Calculated properties

HfZr2S6 [C2/m] by r²SCAN+D3(BJ)-ATM (remark: doubtful: it includes the strain energy of another functional's geometry) => formation energy -1.83 eV per atom